Calculated properties

Calculations on electron carriers in Cd2OSe (space group I-42d, tetragonal) with r²SCAN + SOC (remark: The undoped crystal's own electrons and holes change the coefficient by 10 μV/K or more up to 10¹⁸ per cm³ at 600 K and up to 10¹⁹ at 900 K, and the second set's often at heavier doping and lower temperature too. Those values hang on the gap, and on giving electrons and holes the same relaxation time. r2SCAN usually makes a gap too narrow. HSE06 gives these bands a gap of 0.81 eV) yield a highest power factor over relaxation time (300 K) of 0.95 ×10¹⁰ W/(m K² s), a highest power factor over relaxation time (600 K) of 2.7 ×10¹⁰ W/(m K² s) and a highest power factor over relaxation time (900 K) of 5.1 ×10¹⁰ W/(m K² s).
Calculations on valence-band holes in tin oxide (SnO) (space group Cmce, orthorhombic) with HSE06 + SOC yield a highest power factor over relaxation time (300 K) of 16 ×10¹⁰ W/(m K² s), a highest power factor over relaxation time (600 K) of 44 ×10¹⁰ W/(m K² s) and a highest power factor over relaxation time (900 K) of 75 ×10¹⁰ W/(m K² s).
Calculations on electron carriers in barium telluride (BaTe2) (space group I4/mcm, tetragonal) with r²SCAN + SOC (remark: The undoped crystal's own electrons and holes change the coefficient by 10 μV/K or more up to 10¹⁸ per cm³ at 600 K and up to 10¹⁹ at 900 K, and the second set's often at heavier doping and lower temperature too. Those values hang on the gap, and on giving electrons and holes the same relaxation time. r2SCAN usually makes a gap too narrow. HSE06 gives these bands a gap of 1.06 eV) yield a highest power factor over relaxation time (300 K) of 30 ×10¹⁰ W/(m K² s), a highest power factor over relaxation time (600 K) of 79 ×10¹⁰ W/(m K² s) and a highest power factor over relaxation time (900 K) of 110 ×10¹⁰ W/(m K² s).
With HSE06 + SOC, we obtain for valence-band holes in Ba3(PSe4)(PO4) (space group P-1, triclinic) a highest power factor over relaxation time (300 K) of 4.6 ×10¹⁰ W/(m K² s), a highest power factor over relaxation time (600 K) of 8.3 ×10¹⁰ W/(m K² s) and a highest power factor over relaxation time (900 K) of 11 ×10¹⁰ W/(m K² s).
Calculations on electron carriers in AuSeO3 (space group P-1, triclinic) with r²SCAN + SOC (remark: The undoped crystal's own electrons and holes change the coefficient by 10 μV/K or more up to 10¹⁸ per cm³ at 900 K, and the second set's often at heavier doping and lower temperature too. Those values hang on the gap, and on giving electrons and holes the same relaxation time. r2SCAN usually makes a gap too narrow. HSE06 gives these bands a gap of 2.17 eV) yield a highest power factor over relaxation time (300 K) of 12 ×10¹⁰ W/(m K² s), a highest power factor over relaxation time (600 K) of 17 ×10¹⁰ W/(m K² s) and a highest power factor over relaxation time (900 K) of 15 ×10¹⁰ W/(m K² s).
With HSE06 + SOC, we obtain for holes in KMgCl3 (space group P4/mbm) a highest power factor over relaxation time (300 K) of 17 ×10¹⁰ W/(m K² s), a highest power factor over relaxation time (600 K) of 36 ×10¹⁰ W/(m K² s) and a highest power factor over relaxation time (900 K) of 48 ×10¹⁰ W/(m K² s).
With r²SCAN + SOC, we obtain for electron carriers in lanthanum arsenide (LaAs2) (space group P21/c, monoclinic) (remark: The undoped crystal's own electrons and holes change the coefficient by 10 μV/K or more up to 10¹⁸ per cm³ at 300 K, up to 10¹⁹ at 600 K and up to 10²⁰ at 900 K, and the second set's often at heavier doping and lower temperature too. Those values hang on the gap, and on giving electrons and holes the same relaxation time. r2SCAN usually makes a gap too narrow. HSE06 gives these bands a gap of 0.37 eV) a highest power factor over relaxation time (300 K) of 7.2 ×10¹⁰ W/(m K² s), a highest power factor over relaxation time (600 K) of 18 ×10¹⁰ W/(m K² s) and a highest power factor over relaxation time (900 K) of 30 ×10¹⁰ W/(m K² s).
With r²SCAN + SOC, we obtain for electron carriers in double perovskite Ba2LuSbO6 a highest power factor over relaxation time (with a coefficient of at least 100 microvolt per K, 600 K) of 6.8 ×10¹⁰ W/(m K² s) and a highest power factor over relaxation time (with a coefficient of at least 100 microvolt per K, 900 K) of 15 ×10¹⁰ W/(m K² s).
Calculations on electrons in Cu2CdGeSe2S2 (space group C2) with HSE06 + SOC yield a highest power factor over relaxation time (with a coefficient of at least 100 microvolt per K, 600 K) of 3.9 ×10¹⁰ W/(m K² s) and a highest power factor over relaxation time (with a coefficient of at least 100 microvolt per K, 900 K) of 9.3 ×10¹⁰ W/(m K² s).
Calculations on electron carriers in magnesium beryllium arsenide (MgBe2As2) (space group P-3m1, trigonal) with HSE06 + SOC yield a highest power factor over relaxation time (with a coefficient of at least 100 microvolt per K, 900 K) of 25 ×10¹⁰ W/(m K² s).
With r²SCAN + SOC, we obtain for valence-band holes in calcium vanadium oxide (Ca3V2O8) (space group C2/m, monoclinic) a highest power factor over relaxation time (300 K) of 11 ×10¹⁰ W/(m K² s), a highest power factor over relaxation time (600 K) of 21 ×10¹⁰ W/(m K² s) and a highest power factor over relaxation time (900 K) of 25 ×10¹⁰ W/(m K² s).
With HSE06 + SOC, we obtain for holes in SrMg2O3 (space group Immm) a highest power factor over relaxation time (300 K) of 6.4 ×10¹⁰ W/(m K² s), a highest power factor over relaxation time (600 K) of 26 ×10¹⁰ W/(m K² s) and a highest power factor over relaxation time (900 K) of 45 ×10¹⁰ W/(m K² s).